- ordered Mg0.5Zn0.5Sn2O3 (Cm, #8): rVV10 (remark: without LO-TO splitting) top zone-centre optical mode 562 cm-1
- Zn2Pb3S5 (C2/m, #12): PBEsol (remark: without LO-TO splitting) top zone-centre optical mode 349 cm-1
- AlGaNAs (Pmn2_1, #31): PBEsol (remark: without LO-TO splitting) top zone-centre optical mode 607 cm-1
- SnCuScS3 (Cmc2_1, #36): PBEsol (remark: without LO-TO splitting) top zone-centre optical mode 314 cm-1
- InCuTiMg (P4mm, #99): PET-OMat-S (machine-learned potential) (remark: without LO-TO splitting) top zone-centre optical mode 237 cm-1
- AlMo2C (R3m, #160): PBEsol (remark: without LO-TO splitting) top zone-centre optical mode 672 cm-1
- Y3MgN (R-3c, #167): SevenNet-l3i5 (machine-learned potential) (remark: doubtful; without LO-TO splitting) top zone-centre optical mode 401 cm-1
- NiNb4 (Fmmm, #69): MACE-MPA-0 (machine-learned potential) (remark: without LO-TO splitting) top zone-centre optical mode 190 cm-1
- InSrBa2 (I-4, #82): PBEsol (remark: without LO-TO splitting) top zone-centre optical mode 96 cm-1
- NiSrO3 (P6_3mc, #186): PBEsol (remark: without LO-TO splitting) top zone-centre optical mode 668 cm-1
- AlTiLaGe2 (I-4m2, #119): PET-OMat-S (machine-learned potential) (remark: without LO-TO splitting) top zone-centre optical mode 289 cm-1
- AuPd2Hf (P4/mmm, #123): PBEsol (remark: without LO-TO splitting) top zone-centre optical mode 198 cm-1
- Al3Rh (P6_3/mmc, #194): PET-MAD-S 1.6 (machine-learned potential) (remark: without LO-TO splitting) top zone-centre optical mode 383 cm-1
- GaZn2CuSr (Imm2, #44): PET-MAD-S 1.6 (machine-learned potential) (remark: without LO-TO splitting) top zone-centre optical mode 194 cm-1
- MgCdSSe (Pm): SevenNet-l3i5 (machine-learned potential) (remark: without LO-TO splitting) top zone-centre optical mode 316 cm-1
- CoCu3 (P-6m2): PBEsol (remark: without LO-TO splitting) top zone-centre optical mode 274 cm-1